Computed values

rhombohedral U₂Fe₃Co [R3̄m]
functional: r²SCAN
magnetic moment: 0.32 μB per atom

triclinic Ni₆O₇ [P1̄]
functional: Boltzmann equation in r²SCAN+U
share of the lattice thermal conductivity that is tunnelling between modes at 300 K by the Boltzmann equation in r2SCAN+U: 6.54 %
mean width of the phonons, as a share of their frequency, at 300 K by the Boltzmann equation in r2SCAN+U: 1.64 %

cubic Mg₃VS₄ [Pm3̄m]
functional: HSE06+D3
computed band gap: 3.06 eV

rhombohedral SnTe [R3m], temperature: 300, bands: hse06, carriers: holes, doping: 19
functional: strained cells' stresses (r²SCAN)
longitudinal modulus, as AMSET was given it: 58 GPa